Simulation summary

- La2PdAl3 (space group R-3m, rhombohedral): r²SCAN modulus of elasticity in shear 41.9 GPa, modulus of elasticity 107 GPa, Poisson's ratio 0.28, density ρ 6.00 g cm⁻³, bulk modulus under hydrostatic loading 79.5 GPa, universal anisotropy index A^U 0.12
- Cu3O2(PO4) (space group Cmc2_1, orthorhombic): r²SCAN modulus of elasticity in shear 36.9 GPa, modulus of elasticity 90.8 GPa, Poisson's ratio 0.23, density ρ 4.58 g cm⁻³, bulk modulus under hydrostatic loading 44.5 GPa, universal anisotropy index A^U 1.6
- Cu3Nb2O8 (space group P-1, triclinic): r²SCAN modulus of elasticity in shear 29.6 GPa, modulus of elasticity 76.4 GPa, Poisson's ratio 0.29, density ρ 4.88 g cm⁻³, bulk modulus under hydrostatic loading 34.8 GPa, universal anisotropy index A^U 5.9
- Ti6RhGa5 (space group Immm, orthorhombic): r²SCAN modulus of elasticity in shear 65.1 GPa, modulus of elasticity 168 GPa, Poisson's ratio 0.29, density ρ 6.65 g cm⁻³, bulk modulus under hydrostatic loading 132 GPa, universal anisotropy index A^U 0.96
- Ba2OTe (space group P4/nmm, tetragonal): r²SCAN+rVV10 modulus of elasticity in shear 18.1 GPa, modulus of elasticity 47.2 GPa, Poisson's ratio 0.31, density ρ 5.48 g cm⁻³, bulk modulus under hydrostatic loading 40.4 GPa, universal anisotropy index A^U 2.2
- CaGa2Ge2 (space group P-3m1, trigonal): r²SCAN modulus of elasticity in shear 14.4 GPa, modulus of elasticity 39.9 GPa, Poisson's ratio 0.38, density ρ 4.98 g cm⁻³, bulk modulus under hydrostatic loading 56.9 GPa, universal anisotropy index A^U 11
- Au3In4 (space group C2/m): r²SCAN modulus of elasticity in shear 19.1 GPa, modulus of elasticity 53.1 GPa, Poisson's ratio 0.39, density ρ 10.9 g cm⁻³, bulk modulus under hydrostatic loading 78.2 GPa, universal anisotropy index A^U 1.9
- TiPd4Zn3 (space group I4/mmm, tetragonal): r²SCAN modulus of elasticity in shear 60.9 GPa, modulus of elasticity 163 GPa, Poisson's ratio 0.33, density ρ 9.74 g cm⁻³, bulk modulus under hydrostatic loading 164 GPa, universal anisotropy index A^U 1.1
- RhPdIn2 (space group P4/mmm, tetragonal): r²SCAN modulus of elasticity in shear 32.3 GPa, modulus of elasticity 90.6 GPa, Poisson's ratio 0.40, density ρ 10.7 g cm⁻³, bulk modulus under hydrostatic loading 151 GPa, universal anisotropy index A^U 6.1
- BaIr4In6 (space group I-42m, tetragonal): r²SCAN modulus of elasticity in shear 32.6 GPa, modulus of elasticity 89.0 GPa, Poisson's ratio 0.37, density ρ 10.7 g cm⁻³, bulk modulus under hydrostatic loading 110 GPa, universal anisotropy index A^U 0.14
- CuAg2ZnGa (space group Imm2): r²SCAN modulus of elasticity in shear 30.5 GPa, modulus of elasticity 83.3 GPa, Poisson's ratio 0.37, density ρ 8.88 g cm⁻³, bulk modulus under hydrostatic loading 102 GPa, universal anisotropy index A^U 3.3
- CaMoO3 (space group P21/c): r²SCAN+U modulus of elasticity in shear 85.8 GPa, modulus of elasticity 222 GPa, Poisson's ratio 0.29, density ρ 5.10 g cm⁻³, bulk modulus under hydrostatic loading 179 GPa, universal anisotropy index A^U 0.50; vs measured: CaMoO3 (perovskite type, Pnma): density 5.171 g/cm³ (X-ray cell volume)
- GdSiO (space group R-3m, rhombohedral): r²SCAN modulus of elasticity in shear 66.9 GPa, modulus of elasticity 167 GPa, Poisson's ratio 0.24, density ρ 6.25 g cm⁻³, bulk modulus under hydrostatic loading 108 GPa, universal anisotropy index A^U 0.08
- Y6GeC2S3 (space group C2/m, monoclinic): r²SCAN modulus of elasticity in shear 65.9 GPa, modulus of elasticity 160 GPa, Poisson's ratio 0.22, density ρ 4.88 g cm⁻³, bulk modulus under hydrostatic loading 93.9 GPa, universal anisotropy index A^U 0.23
- LaZn6Ga2 (space group P4/mmm, tetragonal): r²SCAN modulus of elasticity in shear 41.9 GPa, modulus of elasticity 107 GPa, Poisson's ratio 0.28, density ρ 7.22 g cm⁻³, bulk modulus under hydrostatic loading 81.1 GPa, universal anisotropy index A^U 1.5
- Ba3Al2Sn2 (space group Immm, orthorhombic): r²SCAN modulus of elasticity in shear 21.9 GPa, modulus of elasticity 53.9 GPa, Poisson's ratio 0.23, density ρ 4.62 g cm⁻³, bulk modulus under hydrostatic loading 33.2 GPa, universal anisotropy index A^U 0.35
- Mg2VIr3 (space group Cmmm, orthorhombic): r²SCAN modulus of elasticity in shear 105 GPa, modulus of elasticity 266 GPa, Poisson's ratio 0.27, density ρ 13.1 g cm⁻³, bulk modulus under hydrostatic loading 189 GPa, universal anisotropy index A^U 0.24
- SnTe3 (space group P4/nmm, tetragonal): r²SCAN+rVV10 modulus of elasticity in shear 11.9 GPa, modulus of elasticity 33.1 GPa, Poisson's ratio 0.39, density ρ 6.58 g cm⁻³, bulk modulus under hydrostatic loading 47.8 GPa, universal anisotropy index A^U 8.4
- Ho2Rh3Sn5 (space group Cmc21): r²SCAN modulus of elasticity in shear 44.9 GPa, modulus of elasticity 119 GPa, Poisson's ratio 0.32, density ρ 9.83 g cm⁻³, bulk modulus under hydrostatic loading 111 GPa, universal anisotropy index A^U 0.15
- Hg(NH2)Cl (space group Pmma): r²SCAN+rVV10 modulus of elasticity in shear 10.3 GPa, modulus of elasticity 28.2 GPa, Poisson's ratio 0.38, density ρ 5.60 g cm⁻³, bulk modulus under hydrostatic loading 37.3 GPa, universal anisotropy index A^U 2.0; vs measured: Hg(NH2)Cl (phase not stated): density 5.38 g/cm³ (298 K)
- Hf4GaP (space group I422, tetragonal): r²SCAN modulus of elasticity in shear 102 GPa, modulus of elasticity 247 GPa, Poisson's ratio 0.21, density ρ 12.2 g cm⁻³, bulk modulus under hydrostatic loading 143 GPa, universal anisotropy index A^U 0.06
- HgTeO3 (space group P-1, triclinic): r²SCAN modulus of elasticity in shear 16.6 GPa, modulus of elasticity 42.4 GPa, Poisson's ratio 0.28, density ρ 7.86 g cm⁻³, bulk modulus under hydrostatic loading 31.0 GPa, universal anisotropy index A^U 1.5; vs measured: HgTeO3 (phase not stated): density 7.66 g/cm³
- BaRhIrO6 (space group P312): r²SCAN modulus of elasticity in shear 33.9 GPa, modulus of elasticity 91.0 GPa, Poisson's ratio 0.34, density ρ 6.54 g cm⁻³, bulk modulus under hydrostatic loading 82.4 GPa, universal anisotropy index A^U 1.7
- CaPdAs (space group P-6m2): r²SCAN modulus of elasticity in shear 31.6 GPa, modulus of elasticity 83.1 GPa, Poisson's ratio 0.31, density ρ 5.78 g cm⁻³, bulk modulus under hydrostatic loading 64.2 GPa, universal anisotropy index A^U 0.67
- Sb2O(SO4)(TeO3) (space group P-1, triclinic): r²SCAN modulus of elasticity in shear 18.5 GPa, modulus of elasticity 48.0 GPa, Poisson's ratio 0.29, density ρ 4.78 g cm⁻³, bulk modulus under hydrostatic loading 37.0 GPa, universal anisotropy index A^U 1.7
- ZrIrPtCu (space group Pmmm, orthorhombic): r²SCAN modulus of elasticity in shear 92.2 GPa, modulus of elasticity 243 GPa, Poisson's ratio 0.32, density ρ 14.7 g cm⁻³, bulk modulus under hydrostatic loading 220 GPa, universal anisotropy index A^U 0.36
- Mn4GaC2As (space group P-6m2): r²SCAN modulus of elasticity in shear 93.5 GPa, modulus of elasticity 234 GPa, Poisson's ratio 0.25, density ρ 7.08 g cm⁻³, bulk modulus under hydrostatic loading 156 GPa, universal anisotropy index A^U 0.00
- BiInMoO6 (space group P-31c): r²SCAN modulus of elasticity in shear 56.2 GPa, modulus of elasticity 148 GPa, Poisson's ratio 0.32, density ρ 7.02 g cm⁻³, bulk modulus under hydrostatic loading 124 GPa, universal anisotropy index A^U 0.71
- Hf3ZrGe2 (space group Fmm2, orthorhombic): r²SCAN modulus of elasticity in shear 99.5 GPa, modulus of elasticity 241 GPa, Poisson's ratio 0.21, density ρ 11 g cm⁻³, bulk modulus under hydrostatic loading 138 GPa, universal anisotropy index A^U 0.09
- monazite LaCrO4: r²SCAN+U modulus of elasticity in shear 43.6 GPa, modulus of elasticity 115 GPa, Poisson's ratio 0.32, density ρ 5.14 g cm⁻³, bulk modulus under hydrostatic loading 105 GPa, universal anisotropy index A^U 0.88
- NiV2Se4 (space group P-3m1, trigonal): r²SCAN+rVV10 modulus of elasticity in shear 24.6 GPa, modulus of elasticity 63.1 GPa, Poisson's ratio 0.28, density ρ 5.96 g cm⁻³, bulk modulus under hydrostatic loading 45.7 GPa, universal anisotropy index A^U 0.36
- SrZr3O4F6 (space group Fm-3m, cubic): r²SCAN modulus of elasticity in shear 68.8 GPa, modulus of elasticity 182 GPa, Poisson's ratio 0.32, density ρ 5.49 g cm⁻³, bulk modulus under hydrostatic loading 170 GPa, universal anisotropy index A^U 0.04